DFT results

| formula | space group | case | theory | remark | result |
|---|---|---|---|---|---|
| MgCrCo2B4 | Pmmm | - | DFT-LDA | - | density of states within about 0.2 eV of the Fermi energy 0.505 states/eV per atom |
| Pd₅Ru | C2/m, no. 12 | uniaxial [100] strain of +0.8% | SOGGA | - | cell volume per atom 14 Å³ per atom |
| FeRuP₂ | P2₁/m, no. 11 | +1% biaxial strain parallel to (001) | GGA-PBEsol | - | maximum first-shell Ru–neighbour separation r_max 2.484 Å; relative change in the (001) interplanar spacing -0.815 % |
| Hf₃Ge₂ | P4/mbm, no. 127 | -3.6% biaxial (001) strain at constant perpendicular cell length | GGA-PBEsol | - | density of states within about 0.2 eV of the Fermi energy 0.658 states/eV per atom; elastic strain energy 56.98 meV atom⁻¹; half-trace of the in-plane stress tensor (compression negative) -14.87 GPa |
| K2AgF3 | P-3m1 | - | GGA-PBEsol | - | VRH shear modulus G 6.63 GPa; polycrystalline Young's modulus (Hill) 18.96 GPa; C11 58.46 GPa; C12 42.21 GPa; C13 36.60 GPa |
| Ag₃Cd | C2/m, no. 12 | - | SOGGA | - | calculated energy band gap 0.0 eV |
| Al₃Cu₅ | P3m1, no. 156 | - | r²SCAN | doubtful | density of states within about 0.2 eV of the Fermi energy 0.316 states/eV per atom |
| Zr₃Se₂Te₄ | P3̄m1, no. 164 | - | rVV10 | - | lowest Γ-point phonon frequency excluding acoustic modes (imaginary reported as negative) 21.18 cm^-1 |
| Co₃Cr | I4/mmm, no. 139 | -1% biaxial strain parallel to (001) | PBEsol+DMFT | - | largest lasting magnetic moment of any d shell in the paramagnetic regime 0.449 Bohr magnetons; largest instantaneous d-electron local moment 2.051 Bohr magnetons; mass enhancement m*/m 1.618 |
| Ru₂CaS₅O | Cm, no. 8 | uniaxial [100] strain of +2% | r²SCAN | - | density of states within about 0.2 eV of the Fermi energy 0.376 states/eV per atom; elastic strain energy 2.225 meV atom⁻¹; uniaxial stress (tension positive) 2.201 GPa |
| PdSrSb | P6₃/mmc, no. 194 | - | HSE | - | cell volume per atom 28 Å³ per atom |
| TiTa₂SiC₄ | P3m1, no. 156 | P3m1 chemical order, 10% hetero-pairs | HSEsol | - | calculated energy band gap 0.0 eV |
| InMgF₅ | C2/c, no. 15 | - | MACE-MPA-0 (machine-learned potential) | - | bulk modulus K 83 GPa |
| ordered MgFe₅As₁.₅P₀.₅ | C2, no. 5 | - | MACE-MPA-0 (machine-learned potential) | doubtful: it relaxed to a cell whose proportions differ from the given one's by over 8% | bulk modulus K 100 GPa |
| V3Hf2Ta3C8 | P2/m | - | MACE-MPA-0 (machine-learned potential) | - | VRH shear modulus G 200.0 GPa; polycrystalline Young's modulus (Hill) 495.5 GPa; isotropic Poisson ratio (VRH) 0.239; longitudinal sound velocity v_l (polycrystalline) 7.221 km s⁻¹; polycrystalline transverse sound velocity 4.231 km s⁻¹; Debye temperature Θ_D from the average sound velocity 634.4 K |
| Mg5CuNi2O8 | P4/mmm | - | GGA-PBEsol | - | density of states within about 0.4 eV of the Fermi energy 0.213 states/eV per atom; DOS spin polarization near E_F -9.15 %; maximum atom-resolved spin moment 1.451 Bohr magnetons |